Simulation summary

Compound  Case  Method  Remark  Areal density of contacts from the film's Zr to the electrode's Pt [per nm²]  Shortest length of contacts from the film's Zr to the electrode's Pt [Å]  Mean length of contacts from the film's Zr to the electrode's Pt [Å]
short-circuited Pt(111)/Hf₀.₅Zr₀.₅O₂(111)/Pt(111) capacitor with the film in the ferroelectric Pca2_1 phase  6 cation planes thick, ordered alloy, fcc Pt strained to fit the film, abrupt single-domain model, polarization counted from cubic fluorite, with La in place of all the outermost cations and 1/2 O removed for each outermost cation at its top interface, polarized toward the top interface, at the interface that the polarization points away from  r2SCAN+rVV10  not checked against measurements; an electrode reconstructed  11.0  3.14  3.42